Computed values

Formula	Space group	System	Functional	Remark	Result
beta-silicon nitride	-	defect pair of a phosphorus dopant on a silicon site and a phosphorus dopant on a silicon site, in its lowest form at each charge	r2SCAN	not checked against measurements	lowest principal elastic dipole moment at charge -2 and E_F = E_v (positive sign: defect expands the lattice) 2.6 eV; intermediate principal component of the defect elastic dipole in charge state -2, Fermi energy at the valence-band maximum, positive for a defect that expands the host 7.1 eV; highest principal component of the elastic dipole tensor, P_max (charge state -2, Fermi level at the valence band maximum, positive for expansion of the host) 10.4 eV
free-standing (010) slab of polar orthorhombic (Pca21) HfO2 with 6 cation layers	-	polar axis c, at -1.5% biaxial strain, bare	PBEsol on r2SCAN+rVV10 geometries	not checked against measurements	E_surf (mean of both faces, relative to the equally strained crystal) 2.05 J/m2; formation energy from unstrained monoclinic (P21/c) bulk 625.7 meV per cation; energy of the bulk counterpart under the same strain above the strain-free bulk P21/c phase 80.1 meV per cation; absolute value of the vacuum-level discontinuity across the film 0.00 eV
bare TiN(100) slab	-	(2,4-dimethylpentadienyl)(ethylcyclopentadienyl)ruthenium adsorbed on a full inhibitor layer of butylphosphonic acid (bound by BuPO3H2 → PC4H10O3* + ½ H2; 5.6 per nm²), less one molecule per cell,, 1.78 nm² cell, gas at 10 Pa	transition-state theory on optB88-vdW//r2SCAN+rVV10	not checked against measurements; with estimated vibrations	log10 θ_mol,eq (fractional, non-reactive) at 250 °C -6.9
2×1-reconstructed Si(100) with both atoms of each dimer terminated by one H apiece	-	PCl3 adsorbed, 1.18 nm² cell, gas at 10 Pa	transition-state theory on HSE06-D3(BJ)//r2SCAN+rVV10	not checked against measurements	log10 θ_mol,eq (fractional, non-reactive) at 250 °C -8.1
monoclinic (P21/c) Hf0.5Zr0.5O2 with Er on 6.25% of the cation sites and compensating vacancies on 1.56% of the O sites	-	clamped to the polar phase's (001) plane at 0% biaxial strain, in its own lowest orientation, one quasi-random Hf15Zr15Er2O63 cell	PBEsol	not checked against measurements	average clamped static dielectric constant 18.9; static permittivity normal to the film at fixed strain, with its long axis along the film's normal and its twofold axis in the film's plane 16.2; orientationally averaged ε_∞ 5.06; minimum principal value of the static relative permittivity tensor at fixed strain 15.9; intermediate principal static dielectric constant (strain-clamped) 20.1; largest principal low-frequency dielectric constant, clamped (fixed strain) 20.7
a-MgAl2O4	-	reaction Al-O + H2O → Al-OH + H-O of one molecule with one Al-O bond, at one 1.83 Å bond picked for a low transition state, with the attacked Al bonded to 4 O, and the leaving O to 3 Al at angles of 112° and 131° to the bond, with the molecule beside it, before it reacts	r2SCAN+rVV10	a learned potential made the glass; other bonds change too	Bader atomic charge Q of the attacked aluminum centre 2.50 e; partial charge (Bader) on the leaving O -1.65 e; net Bader charge on the reacting molecule's O -1.44 e; AIM charge on the hydrogen atom being transferred 0.67 e
indium zinc oxide (amorphous, 5 In per 1 Zn)	-	In atom (bonded to 5 O; 3.69 Å from the defect) at an O vacancy holding one H (charge +1; as H on metal; the missing O was bonded to 3 In and 1 Zn; nearest metals In at 2.0 Å, Zn at 2.5 Å, In at 2.6 Å, In at 2.8 Å and In at 3.0 Å)	r2SCAN	such values missed their lab check, which had only other elements; a learned potential made the glass	C_Q(¹¹⁵In) 159 MHz; η (EFG) 0.75
reaction AlH3(N(CH3)3)* → AlH2(N(CH3)3)* + H* on Al-terminated θ-CuAl2(001) precovered with 15.7 Al per nm²	-	1.46 nm² cell	r2SCAN+rVV10//rev-vdW-DF2	the same calculation in rev-vdW-DF2 missed its lab check on clean surfaces' barriers	activation energy from the adsorbed reactant 0.13 eV; apparent activation barrier, referenced to the gas-phase reactant -1.21 eV; change in transition-state energy from the clean surface, with both energies relative to the gas 0.15 eV
aluminum nitride	-	magnesium dopant on an aluminum site, charge 0, spin 1/2, about C3v symmetry, nucleus: N with 3 Al at 1.91 Å and 1 Mg at 2.25 Å, with the most spin	r2SCAN on HSE06 geometries	-	¹⁴N nuclear quadrupole coupling constant 4.24 MHz; integrated spin magnetization in the atom's Voronoi volume 0.550 electrons
α-Al2O3	R-3c	Ta on Al's site, in its lowest form at each charge	DD-r2SCAN	not checked against measurements	relaxation volume in charge state 0 10.7 Å^3
Mo(N(CH3)2)2N adsorbed on Mo/N-terminated β-Mo2N(001)	-	-	rev-vdW-DF2	-	shortest Mo_ads–Mo_surf distance 2.72 Å; d_min(N–Mo), adsorbate N to surface Mo 2.04 Å; longest Mo-N bond length in the adsorbate 2.13 Å; longest C-N bond length in the adsorbate 1.48 Å
In-Ga-Zn oxide (amorphous, 3:1:2 metal atomic ratio)	-	11 non-hydroxyl O atoms (those within 4 Å of the defect) at interstitial H (charge -1; as a hydroxyl; nearest metals Zn at 2.2 Å, In at 2.5 Å, In at 2.7 Å, Ga at 3.3 Å and Ga at 3.3 Å)	r2SCAN	not checked against measurements; a learned potential made the glass; the structure isn't a minimum in HSE06; it may ionize in a larger cell; metals trap two of the electrons, and in HSE06 such forms are almost never as stable as charge +1; includes a lasting rearrangement of the glass; without the cell's charged background, about 0.2 eV higher per unit of positive charge	mean O 1s binding energy shift in the initial-state approximation, relative to the same atoms without the defect 0.27 eV